First-principles data

## an O vacancy in amorphous InGaZnO4, mean over 3 sites with 1 Ga + 2 Zn around the O site
DFT-HSE06 results
remark: a learned potential made the glass; probably too shallow; leaves out levels buried in the valence band; some of its traps are shallow in r2SCAN, and may ionise in a larger cell
filled KS defect level vs. CBM, q = 0: -1.22 eV